r2SCAN+rVV10//rev-vdW-DF2 predicts that Al(N(CH3)2)2(Me-amd) adsorbed on Al-terminated RuAl(100) (Me-amd: N,N'-dimethylacetamidinate) (remark: the same calculation in rev-vdW-DF2 missed its lab check on binding energies) has a harmonic Gibbs free energy of adsorption at 10 Pa and 400 °C of -0.26 eV. optB88-vdW//rev-vdW-DF2 predicts that Al(C2H5)3 adsorbed on Al-terminated D023-ZrAl3(110) (remark: the same calculation in rev-vdW-DF2 missed its lab check on binding energies; some starts fell apart, so it may be short-lived) has a harmonic Gibbs free energy of adsorption at 10 Pa and 200 °C of 0.13 eV, a harmonic Gibbs free energy of adsorption at 10 Pa and 300 °C of 0.43 eV and a harmonic Gibbs free energy of adsorption at 10 Pa and 400 °C of 0.72 eV. rev-vdW-DF2 predicts that Al(dmap)I2 adsorbed on Al/Cu-terminated η2-CuAl(001) (axes b < c < a) (dmap: 1-dimethylamino-2-propoxide) (remark: this method missed its lab check on binding energies; some starts fell apart, so it may be short-lived) has a harmonic Gibbs free energy of adsorption at 10 Pa and 200 °C of -0.89 eV, a harmonic Gibbs free energy of adsorption at 10 Pa and 300 °C of -0.58 eV and a harmonic Gibbs free energy of adsorption at 10 Pa and 400 °C of -0.28 eV. rev-vdW-DF2 predicts that HfCp2Cl2 adsorbed on Hf/N-terminated HfN(100) (remark: this method missed its lab check on binding energies) has a harmonic Gibbs free energy of adsorption at 10 Pa and 200 °C of -0.43 eV, a harmonic Gibbs free energy of adsorption at 10 Pa and 300 °C of -0.16 eV and a harmonic Gibbs free energy of adsorption at 10 Pa and 400 °C of 0.11 eV.